DFT results

a-HfO$_2$ with an OH site density of 6.7 sites/nm², reaction O-H* + MoCp2H2 → O-MoH2(C5H5)* + CpH (MoCp2H2 = bis(cyclopentadienyl)dihydridomolybdenum), 1.19 nm² slab cell, gas phase at 10 Pa; transition-state theory on rev-vdW-DF2//r2SCAN+rVV10 (remark: this method missed its lab check on sticking probabilities; an upper limit; one patch of a glass that a learned potential made); common logarithm of the net per-site reaction rate in s⁻¹ at 150 °C, competition from other reactions ignored: -11.7; common logarithm of the net per-site reaction rate in s⁻¹ at 250 °C, competition from other reactions ignored: -9.7; common logarithm of the net per-site reaction rate in s⁻¹ at 350 °C, competition from other reactions ignored: -8.4; common logarithm of the net per-site reaction rate in s⁻¹ at 450 °C, competition from other reactions ignored: -7.4